Simulation summary

Calculations on BaGe(BO3)2 [R-3, #148] (compare: mixture) with RPBE against the same mixture yield a RPBE reaction energy for formation from the competing phases of 34 meV/atom.